pristine Rh(111), surface Rh atom (bonded to 9 Rh, and to Al of the adsorbate; level with the adsorbate-free surface's top heavy atom) beside intact adsorbed AlMe2Cl, surface coverage 1.01 nm⁻²; PBEsol ΔSCF on r²SCAN+rVV10 geometries (remark: its lab check passed, but had no case like this; partly dissociated, with a bond stretched by over 18%; at best metastable, as a reacted form is lower); Rh 3d5/2 binding energy (referenced to the Fermi level, calibrated to one measured line): 306.79 eV; ΔEB(Rh 3d5/2) relative to the substrate line: -0.42 eV